formula, symmetry, method, result
SrLa2Te2F4, I4/mmm, optPBE-vdW, elastic constant C13 47.18 GPa; elastic constant C33 87.17 GPa; elastic constant C44 37.88 GPa; Poisson's ratio (Hill average) 0.271; longitudinal speed of sound in a polycrystal 4.380 km/s; transverse speed of sound in a polycrystal 2.455 km/s
Li2 Mg1 Sn1 Te4, #82, DFT-PBEsol, elastic constant C13 22.26 GPa; elastic constant C33 34.01 GPa; elastic constant C44 12.98 GPa; Poisson's ratio (Hill average) 0.342; longitudinal speed of sound in a polycrystal 2.921 km/s; transverse speed of sound in a polycrystal 1.432 km/s
Ge1 S4 Sr1 Zn1, #82, DFT-PBEsol, elastic constant C13 24.76 GPa; elastic constant C33 50.70 GPa; elastic constant C44 21.34 GPa; Poisson's ratio (Hill average) 0.256; longitudinal speed of sound in a polycrystal 4.209 km/s; transverse speed of sound in a polycrystal 2.412 km/s
Ir1 Mo2 Rh1, #123, DFT-PBEsol, elastic constant C13 213.2 GPa; elastic constant C33 544.5 GPa; elastic constant C44 224.6 GPa; Drude plasma energy (mean over directions) 7.381 eV; Drude plasma energy (in the basal plane) 7.554 eV; Drude plasma energy (along c) 7.021 eV
Ir2CuAl, P4mm, DFT-PBEsol, elastic constant C13 222.3 GPa; elastic constant C33 274.3 GPa; elastic constant C44 173.1 GPa; Drude plasma energy (mean over directions) 5.044 eV; Drude plasma energy (in the basal plane) 5.864 eV; Drude plasma energy (along c) 2.749 eV
As3 Be4 Na1, #166, DFT-PBEsol, elastic constant C13 19.49 GPa; elastic constant C33 99.99 GPa; elastic constant C44 28.30 GPa; Poisson's ratio (Hill average) 0.221; longitudinal speed of sound in a polycrystal 5.602 km/s; transverse speed of sound in a polycrystal 3.354 km/s
LaAgGa2, R-3m, DFT-HSE06, elastic constant C13 43.50 GPa; elastic constant C33 91.24 GPa; elastic constant C44 45.33 GPa; Poisson's ratio (Hill average) 0.271; longitudinal speed of sound in a polycrystal 4.112 km/s; transverse speed of sound in a polycrystal 2.304 km/s
Ba1 Pd1 Te2, #119, DFT-r2SCAN, elastic constant C13 38.91 GPa; elastic constant C33 69.48 GPa; elastic constant C44 20.48 GPa; Drude plasma energy (mean over directions) 2.837 eV; Drude plasma energy (in the basal plane) 2.963 eV; Drude plasma energy (along c) 2.566 eV
La1 Na1 Te2, #166, PBEsol+D3(BJ), elastic constant C13 25.43 GPa; elastic constant C33 42.26 GPa; elastic constant C44 23.58 GPa; Poisson's ratio (Hill average) 0.268; longitudinal speed of sound in a polycrystal 3.327 km/s; transverse speed of sound in a polycrystal 1.874 km/s
Cu1 Ga1 Pd2, #123, DFT-PBEsol, elastic constant C13 155.0 GPa; elastic constant C33 223.9 GPa; elastic constant C44 95.34 GPa; Poisson's ratio (Hill average) 0.326; longitudinal speed of sound in a polycrystal 5.092 km/s; transverse speed of sound in a polycrystal 2.587 km/s
TiNb3S8, R3m, rVV10, elastic constant C13 13.12 GPa; elastic constant C33 48.68 GPa; elastic constant C44 8.20 GPa; largest spin moment on one atom 0.301 μB; Poisson's ratio (Hill average) 0.286
Al1 Cu2 Ta1, #123, DFT (LDA), elastic constant C13 155.0 GPa; elastic constant C33 217.7 GPa; elastic constant C44 132.4 GPa; Poisson's ratio (Hill average) 0.323; longitudinal speed of sound in a polycrystal 5.139 km/s; transverse speed of sound in a polycrystal 2.627 km/s
Ag2 K1 Rb1 Te2, #164, DFT-PBEsol, elastic constant C13 11.02 GPa; elastic constant C33 25.16 GPa; elastic constant C44 11.68 GPa; Poisson's ratio (Hill average) 0.256; longitudinal speed of sound in a polycrystal 3.063 km/s; transverse speed of sound in a polycrystal 1.754 km/s
YZrZn2, P4/mmm, DFT-HSE06, elastic constant C13 64.41 GPa; elastic constant C33 118.9 GPa; elastic constant C44 66.46 GPa; Poisson's ratio (Hill average) 0.267; longitudinal speed of sound in a polycrystal 4.779 km/s; transverse speed of sound in a polycrystal 2.695 km/s
CaLaAsSe, R3m, DFT-PBEsol, elastic constant C13 38.38 GPa; elastic constant C33 85.91 GPa; elastic constant C44 41.91 GPa; Poisson's ratio (Hill average) 0.245; longitudinal speed of sound in a polycrystal 4.526 km/s; transverse speed of sound in a polycrystal 2.631 km/s
K1 Na1 P2 Zn2, #164, DFT-PBEsol, elastic constant C13 12.75 GPa; elastic constant C33 45.13 GPa; elastic constant C44 18.03 GPa; Poisson's ratio (Hill average) 0.218; longitudinal speed of sound in a polycrystal 5.044 km/s; transverse speed of sound in a polycrystal 3.027 km/s